## monoclinic ZrMo3Te8 in No. 6
GGA-PBEsol results
DOS within ~0.4 eV of E_F: 0.530 states/eV per atom

## hexagonal TaNbN2 in No. 174, carbon substituting for nitrogen (C_N), on 1 of 18 sublattice sites
GGA-PBE results
DOS within ~0.4 eV of E_F: 0.099 states/eV per atom

## Ta3AlC2 in P63/mmc, Zn substituting for Al, 25% Zn
revPBE results
DOS within ~0.4 eV of E_F: 0.283 states/eV per atom

## TiP-type zirconium monoarsenide in No. 194, neutral interstitial boron atom (B_i), supercell of 32 atoms
GGA-PBEsol results
DOS within ~0.4 eV of E_F: 0.414 states/eV per atom